Computed values

Crystal  Case  Method  Remark  Result
the reaction cyclo[CH2CH2CH2CH2CH2]* → cyclo[CH2CH2CH2CH2CH]* + H* on Rh(111)  -  r2SCAN+rVV10//rev-vdW-DF2  not checked against measurements; the slab's lower magnetic state isn't used  reaction energy for separately adsorbed reactants and products -0.14 eV
a free-standing (112) film of 8 cation layers cut from tetragonal (P42/nmc) Hf0.5Zr0.5O2  indexed on a 3.6 × 3.6 × 5.2 Å cell, Hf and Zr in alternate planes, with 1 × (O replaced by 2 F) on each face per 37 Å² cell  r2SCAN+rVV10  not checked against measurements; the film left that phase as it relaxed, and what it became depends on the search  surface relaxation of the metal-layer spacing d_1,2 compared with the bulk crystal (first layer outermost, mean of both surfaces) -17.9 %; surface relaxation of the metal-layer spacing d_2,3 compared with the bulk crystal (first layer outermost, mean of both surfaces) 16.9 %; surface relaxation of the metal-layer spacing d_3,4 compared with the bulk crystal (first layer outermost, mean of both surfaces) -13.5 %; surface relaxation of the metal-layer spacing d_4,5 compared with the bulk crystal (first layer outermost, mean of both surfaces) 14.4 %
gas-phase reaction Zn(SiMe3)Cl → ZnCl + SiMe3  -  PBE0-D3(BJ)  -  ΔH_diss(298 K) of the bond 289.3 kJ/mol; ΔS of reaction at T = 298 K and p = 1 bar 164 J/(mol K)
(100) face of Si₀.₅Ge₀.₅ with a dimer reconstruction of 2×1 periodicity and one chemisorbed hydrogen per dimer atom  recoil ejection of SiH from the surface, center-of-mass impulse on SiH along the outward normal, with its Si atom 1.47 Å below the highest atom and 3 Si-Ge bonds to the substrate, cell area 1.22 nm², T = 0 K  HSE06 on r2SCAN geometries  not checked against measurements  energy cost of removing a neutral SiH group with both fragment and surface held rigid 6.60 eV
MoCp(CO)2(NO) adsorbed on Mo(110) precovered with 11.4 H per nm²  slab cell with a surface area of 1.75 nm²  r2SCAN+rVV10//rev-vdW-DF2  the same calculation in rev-vdW-DF2 missed its lab check on clean surfaces; an adsorbed state may be short-lived; it may split as it lands  adsorption energy relative to that on the clean surface (positive = destabilized) 0.77 eV
amorphous SiO₂ with 4.1×10¹⁴ OH/cm²  reaction OH* + iPrOH → OiPr* + H2O (iPrOH = isopropanol), in-plane cell area 1.45 nm²  r2SCAN+rVV10  one patch of a glass that a learned potential made; the slab has a lower form  Bader partial charge on the reacting Si atom in the transition-state structure 3.34 e
Mo substituting for Cu in amorphous Cu₅₀Ta₅₀  site-averaged  RPBE on r2SCAN geometries  not checked against measurements; a learned potential made the glass; only 1 site gave a value; sites were chosen for an easy hop of the host's atom  migration energy for exchange with a neighbouring Cu vacancy 0.95 eV
rutile TiO₂ codoped with 4 Sc_Ti and 4 Sb_Ti per 8 f.u.  lowest arrangement found, stress-free, space group Cmmm  r2SCAN+rVV10  not checked against measurements  average bond length at the Sb sites 1.996 angstrom; shortest Sb bond length 1.946 angstrom; effective CN of Sb atoms 5.9; maximum Sb displacement from the ideal position 0.00 angstrom; average bond length at the Sc sites 2.088 angstrom; shortest Sc bond length 2.067 angstrom